Calculated properties

In4GeS3 (No. 139), -1% uniaxial deformation along [100]; HSE12; DOS within ~0.2 eV of E_F: 0.216 states/eV per atom; E_strain: 0.697 meV atom⁻¹; applied uniaxial stress (σ > 0 for tension): -0.960 GPa
BaTi2Ir2 (No. 139); HSE12s; DOS within ~0.2 eV of E_F: 0.622 states/eV per atom
SrCu2GeSi (No. 107), at the lattice parameters of SrAg2GeSi; DFT-PBEsol; DOS within ~0.2 eV of E_F: 0.357 states/eV per atom; free-carrier plasma energy averaged over all directions: 5.401 eV; in-plane Drude plasma frequency: 4.910 eV; ħω_p,c: 6.268 eV; mean ρ_0 × λ over crystal directions: 13.60 10⁻¹⁶ Ω m²; bulk resistivity × MFP, basal plane: 15.47 10⁻¹⁶ Ω m²
Cu2Ni3Sn2 (No. 166), at the lattice parameters of Au2Ni3Sn2; DFT-r2SCAN; DOS within ~0.2 eV of E_F: 0.499 states/eV per atom
MoCrN (No. 129); LDA (VWN); DOS within ~0.2 eV of E_F: 0.554 states/eV per atom
ScTiO (No. 129); DFT-HSE06; DOS within ~0.2 eV of E_F: 0.522 states/eV per atom; G_H: 83.99 GPa; Hill-averaged Young's modulus: 214.6 GPa; elastic stiffness c11: 267.2 GPa; elastic stiffness c12: 82.18 GPa; elastic stiffness c13: 135.6 GPa
ScZr3Al2 (P-4m2); HSE03; DOS within ~0.2 eV of E_F: 0.623 states/eV per atom
MgPb2Sn2Se5 (No. 160), at the lattice parameters of MgCd2Sn2Se5; DFT-HSE06; DOS within ~0.2 eV of E_F: 0.018 states/eV per atom
Lu3GeSe2 (No. 71), at the lattice parameters of Sc3GeSe2; DFT-PBEsol; DOS within ~0.2 eV of E_F: 0.244 states/eV per atom
Sc2PdCu (No. 123); WC; DOS within ~0.2 eV of E_F: 0.782 states/eV per atom; average Fermi velocity: 4.666 10⁵ m/s
chi-WCo3; DFT (LDA); DOS within ~0.2 eV of E_F: 0.985 states/eV per atom; near-E_F spin polarization: -1.02 %; largest single-site spin moment (m_max): 0.170 Bohr magnetons
ZrHf2TaN4 (No. 10), at the lattice parameters of ZrTi2TaN4; r2SCAN+rVV10; DOS within ~0.2 eV of E_F: 0.306 states/eV per atom
Si4GeSn3 (No. 215); DFT-PBEsol; DOS within ~0.2 eV of E_F: 0.024 states/eV per atom; G_H: 40.71 GPa; Hill-averaged Young's modulus: 101.1 GPa; elastic stiffness c11: 104.7 GPa; elastic stiffness c12: 45.39 GPa; elastic stiffness c44: 50.33 GPa
LaAg3Si2 (Cmmm), on the lattice of LaAg3Al2; DFT-r2SCAN; DOS within ~0.2 eV of E_F: 0.363 states/eV per atom; free-carrier plasma energy averaged over all directions: 5.436 eV; mean ρ_0 × λ over crystal directions: 13.69 10⁻¹⁶ Ω m²
ScPtAu (I4mm); SCAN; DOS within ~0.2 eV of E_F: 0.454 states/eV per atom; average Fermi velocity: 5.226 10⁵ m/s
TaAuCo (No. 194); optB88-vdW (remark: doubtful); DOS within ~0.2 eV of E_F: 0.776 states/eV per atom
Mo5PtAl2 (P-4m2); r2SCAN-L; DOS within ~0.2 eV of E_F: 0.740 states/eV per atom
SnGe3 (No. 115), +0.5% isotropic strain within the (001) plane; TPSS; DOS within ~0.2 eV of E_F: 0.066 states/eV per atom; E_strain: 0.407 meV atom⁻¹; average in-plane stress (σ_xx + σ_yy)/2 (tensile > 0): 0.461 GPa
InGa3AsSb3 (P3m1), on the lattice of InGa3PSb3; DFT-r2SCAN; DOS within ~0.2 eV of E_F: 0.047 states/eV per atom
TaAu (No. 67), under 5 GPa pressure; r2SCAN+SOC; DOS within ~0.2 eV of E_F: 0.674 states/eV per atom; average Fermi velocity: 4.931 10⁵ m/s
SrSc3Zn2 (P4/mmm); revTPSS; DOS within ~0.2 eV of E_F: 1.327 states/eV per atom
Rh2CuSi (No. 123); rSCAN; DOS within ~0.2 eV of E_F: 0.383 states/eV per atom; average Fermi velocity: 4.941 10⁵ m/s
HfTiAl6 (No. 187); MS1; DOS within ~0.2 eV of E_F: 0.509 states/eV per atom
LaPdAg2 (No. 160), at the lattice parameters of LaPdCu2; AM05; DOS within ~0.2 eV of E_F: 0.450 states/eV per atom; average Fermi velocity: 5.237 10⁵ m/s